DFT results

| compound | symmetry | case | theory | remark | result |
|---|---|---|---|---|---|
| Ag1 Hg1 Rb1 Se2 | C2/m | Ni incorporated on the Ag sublattice, 1 out of 6 | HSE06 | doubtful: it includes the strain energy of another functional's geometry | substitution energy -0.08 eV |
| ordered Rb1.5K0.5ZnGe | Pm | neutral Ge vacancy defect (site 2 of 2), 32-atom supercell | LDA | - | net spin moment of the cell 0.000 μB; largest spin moment on one atom 0.000 μB |
| In3 La2 Zn2 | P21/m | neutral In vacancy defect (6-fold site), pure-element reservoirs, 28-atom supercell | HSE06 | doubtful: it includes the strain energy of another functional's geometry | defect formation energy 2.03 eV |
| C4 Hf1 Nb2 Ta1(11-20) | R3m | 6.3 Å thin film | r2SCAN | - | surface energy 3.44 J/m2 |
| galena (PbS) | Fm-3m | Sn incorporated on the S sublattice, 1 out of 16 | PBEsol | - | calculated gap between filled and empty levels 0.000 eV |
| ordered Hf0.75Ti0.25SSe | Cm | - | PET-OMAD-S+D3(BJ) (machine-learned potential) | - | shear modulus (Hill average) 32.63 GPa; Young's modulus (Hill average) 79.07 GPa; Poisson's ratio (Hill average) 0.211 |
| Ag1 In4 Mg5 | P4/mmm | - | HSEsol | - | calculated band gap 0.00 eV |
| P3 Sr2 Zn2 | P-1 | Pb incorporated on the P sublattice (4-fold site), 1 out of 12 | mBEEF | doubtful: it includes the strain energy of another functional's geometry | substitution energy 2.35 eV |
| P5 Ti4 | I4/m | - | rVV10 | - | energy of formation -0.87 eV/atom |
| Sb3 Se4 | C2/m | atomically thin sheet, 1L | BEEF-vdW | - | density of states within about 0.2 eV of the Fermi level 0.233 states/eV per atom |
| Ni2CoRu3Si4 | P2/m | - | PBEsol | - | calculated band gap 0.00 eV |
| antiperovskite Sm3AlC | - | Sn incorporated on the Al sublattice, 1 out of 8 | PET-OMat-S (machine-learned potential) | - | substitution energy -1.60 eV |